Simulation summary

The Zn-Si pair (ZnIn–SiIn) in c-In2O3 (charge +1, spin 1/2, on the In site with 6 O at a mean 2.19 Å and the In site with 6 O at a mean 2.19 Å, about C1 symmetry) was studied in PBEsol on HSE06 geometries (remark: a lower, rearranged state exists), where its combined contribution of all indium atoms to the net spin magnetisation equals -0.01 electrons, its combined contribution of all oxygen atoms to the net spin magnetisation equals 1.01 electrons, its combined contribution of all silicon atoms to the net spin magnetisation equals -0.01 electrons and its combined contribution of all zinc atoms to the net spin magnetisation equals 0.00 electrons.